Computed values

With rev-vdW-DF2, we obtain for Cl-precovered Rh(211) (5.6 Cl per nm²) with adsorbed H2O (surface cell area 1.07 nm²) (remark: this method missed its lab check on clean surfaces) a surface binding energy of the adsorbate, E_b (negative if bound) of -0.72 eV and a change in adsorption energy relative to the clean surface (positive = weaker binding) of -0.07 eV.